DFT results

Within DFT (r2SCAN), metallic rhodium in Fm3̄m (fully relaxed (110)[001] shear deformation) (remark: run without spin, though a magnetic state lies lower at the highest stress; past the first instability in r2SCAN) is found to have a strain energy (at 14% shear strain) of 155.1 meV/atom, a strain energy (at 17.5% shear strain) of 232.3 meV/atom, a strain energy (at 21% shear strain) of 318.3 meV/atom, a strain energy (at 24.5% shear strain) of 410.3 meV/atom, a strain energy (at 28% shear strain) of 502.5 meV/atom and a strain energy (at 29.8% shear strain) of 547.9 meV/atom.
the exchange reaction GaF₃(g) + Al(CH₃)₂Cl(g) → GaClF₂(g) + Al(CH₃)₂F(g) was studied in CCSD(T)//ωB97X-D3(BJ) (remark: not checked against measurements), where its reaction enthalpy at 298 K equals -58.8 kJ/mol.
The initial uptake of MoO2Cl2 after the inhibitor hexamethyldisilazane (100 Pa; a full layer wherever it stays) on bare Mo(110) versus amorphous SiO2 with 4.1 OH per nm² (precursor at 10 Pa) was studied in transition-state theory on rev-vdW-DF2//r²SCAN+rVV10 (no better than guessing on published processes) (remark: this method missed its lab check on sticking probabilities; first steps on ideal surfaces, not a film's selectivity; one patch of a glass that a learned potential made; the reference surface relaxed to a lower form; the slab has a lower form; this approach missed its lab check on selectivity), where its log10 of the uptake rate on Mo(110) over that on SiO2 (250 °C) equals 14.7.
Within B3LYP-D4/C-PCM, the third transition state in the aqueous cleavage of the Si-O bond of Si(CH3)(OH)2-OSiH3 (a cluster model of a low-k organosilicate) by HF with acetic acid (3 further explicit waters, etchant at 1 mol/L, its parts already together, associative path; at this point: Si-O breaks and 2 H transfers) is found to have a Si-O distance (bond to the leaving group) of 1.956 Å and a magnitude of the imaginary frequency of 320 cm-1.
An O atom (bonded to 2 In, 1 Ga and 1 Zn; 2.46 Å from the defect) at an O vacancy holding one H (charge -1; as H on metal; the missing O was bonded to 3 In and 1 Ga; nearest metals Ga at 2.0 Å, Ga at 2.2 Å, In at 2.3 Å, In at 2.3 Å and In at 2.9 Å) in glassy InGaZnO₄ was studied in HSE06 on r²SCAN geometries (remark: such values missed their lab check; a learned potential made the glass; metals trap two of the electrons, and in HSE06 such forms are almost never as stable as charge +1; includes a lasting rearrangement of the glass), where its quadrupole coupling C_Q of ¹⁷O equals -2.72 MHz.
a lone iridium (Ir) atom on free-standing pristine monolayer 1H-WSe₂, lattice stretched 6% in both in-plane directions (in the ground-state configuration) was studied in r²SCAN+rVV10, where its distance from the sheet's mid-plane equals 0.00 Å, its Bader charge of Ir equals -0.20 e, its Hirshfeld moment of Ir equals 0.06 μB, its net spin moment equals 1 μB, its shortest Ir-Se distance equals 2.44 Å and its shortest Ir-W distance equals 2.50 Å.
a single S atom on a freestanding h-BN monolayer with one N vacancy (at the permeation transition state, relaxed defect with two inequivalent sides, one labeled upper) was studied in r²SCAN+rVV10, where its height above the sheet's mid-plane equals 0.04 Å, its Bader charge of S equals -1.49 e, its magnetic moment in the PAW sphere of S equals 0.00 μB, its shortest distance from the guest S to the sheet's B equals 1.72 Å, its largest displacement of an atom of the sheet equals 1.09 Å and its deformation energy of the sheet equals 2.51 eV.
Within r²SCAN with spin–orbit coupling + Boltzmann transport with a constant relaxation time, SrNi₂Al₉ in P6/mmm (geometry optimized at the r²SCAN level) (remark: the same calculation in r2SCAN missed its lab check on Hall coefficients for a constant mean free path; the mean Hall coefficient's sign depends on the scattering that is assumed) is found to have an ordinary weak-field Hall coefficient at 295 K (negative if electron-like) (field along a) of 5.00 ×10⁻¹⁰ m³/C, an ordinary weak-field Hall coefficient at 295 K (negative if electron-like) (field along c) of 1.07 ×10⁻¹⁰ m³/C and an ordinary weak-field Hall coefficient at 295 K (negative if electron-like) (averaged over directions) of 3.69 ×10⁻¹⁰ m³/C.
Within r²SCAN-D4//rev-vdW-DF2, solid Dy(iPr-guan)3 (molecular solid, P1̄, 2 f.u. per primitive cell) (remark: the same calculation in rev-vdW-DF2 missed its lab check on differences between like compounds) is found to have a static sublimation energy (no vibrations) of 132.3 kJ/mol, a sublimation enthalpy at 298 K of 129.0 kJ/mol and a D4 dispersion part of the static sublimation energy of 100.4 kJ/mol.
Ag at the Σ9 (221)[1-10] symmetric tilt grain boundary in fcc Cu (substituting for Cu, 5.21 solute atoms per nm²) was studied in PBEsol + Landauer transport (remark: the same calculation in r2SCAN missed its lab check on pure metals' clean boundaries; the solute changed the boundary's structure), where its specific resistance added to the clean boundary's equals -0.028 fΩ m², its specific resistance equals 0.217 fΩ m², its mean electron reflection probability equals 19.9 % and its Landauer conductance per area equals 0.9130 ×10¹⁵ S/m².
Within r²SCAN (VASP), alpha-MoSi2 in I4/mmm (remark: not checked against measurements) is found to have a Fermi surface area summed over both spins of 5.16 Å⁻², a mean Fermi velocity of 6.41 ×10⁵ m/s and a density of states at the Fermi level of 0.0683 states/(eV atom).
Within DFT (LDA), Al-doped polar orthorhombic ZrO₂ (Pca2₁) with Al on 6.25% of cation sites and charge-compensating vacancies on 1.56% of O sites (zero stress, single Zr₃₀Al₂O₆₃ SQS, single domain, axis 1 ∥ long axis, axis 3 ∥ P (fluorite reference)) (remark: not checked against measurements; functionals disagree widely) is found to have a piezoelectric constant d33 of -5.6 pm/V and a piezoelectric constant d33,f of a clamped film (along c) of -8.21 pm/V.